| Crystal | Method | Result |
|---|---|---|
| Sb_Si defect coordinated to 1 Ti and 4 Si at site 2 in plane 2 of Si/a-Ti₀.₅₀Si₀.₅₀ junction sample 7 | HSE06 (VASP, unrelaxed, k points: 2, spin orbit: False) | segregation energy ΔE_seg vs. bulk -0.73 eV; change in n-type Schottky barrier height -0.310 eV |
| a Σ9(114) grain boundary in Cu with its roomy atom taken out | DFT-r2SCAN | volume expansion per unit boundary area 0.723 Å; specific grain boundary resistance 0.29 fΩ m² |
| O/Mo(110) after exposure to 1000 L of O₂ at 250 K | BEEF-vdW (VASP) | chemisorption energy of the last oxygen atoms added -3.06 eV; average adsorption energy E_ads per oxygen adatom -3.61 eV |
| (10-13) GB in Ru with C inserted in interstice 1 | LDA (CP2K, on a learned potential's structure) | specific grain boundary resistance 0.379 fΩ m² |
| Si hopping along Si⁰-C(for Si²⁺)-O at a Si(110)/SiO2 interface, model C (entry 52: Si-Si 2.36 Å, Si-O-Si 141°) at +1.0% strain | r2SCAN (VASP, on a learned potential's structure, mesh: 2) | E_form vs. the atom in crystalline Si 3.24 eV |
| Ru (11-24) grain boundary | LDA (CP2K, unrelaxed, basis: double-ζ polarised, grid ry: 600, mesh ang: 28, reach ang: 12, transmission mesh ang: 130) | specific grain boundary resistance 0.775 fΩ m² |
| insertion of Al(CH₃) into the H₃Si–SH bond | CCSD(T) (Psi4, basis: cc-pV(T+d)Z) | reaction energy E_rxn -174.05 kJ/mol |
| carbon moving between two NH-substituted O sites by way of Si⁴⁺ at the -3.1%-strained interface between Si(001) and SiO₂ (model A, Si–O–Si angles of 126° and 162° around site 4) | HSE06 (VASP, on relaxed structures, arrangements: 3, test path: True) | energy barrier for the hop 2.97 eV |